Calculated properties

1. HgCdS2 (space group R3m), fixed HgZnS2 cell: GLLB-SC calculated direct band gap 1.210 eV